First-principles data

At the PBEsol level, AlGa3SbAs3 (Amm2) shows a G_Hill of 36.47 GPa, a modulus of elasticity (Hill average) of 91.76 GPa, a largest normal-mode wavenumber at the simulation cell's Brillouin-zone center of 361.7 cm^-1, a formation energy referenced to the Amm2 phases of Ga3AlSb4 and Ga3AlAs4 of 37.93 meV per atom, a Poisson's ratio νH in the Hill approximation of 0.258 and a calculated Vickers hardness (empirical relation) of 5.507 GPa.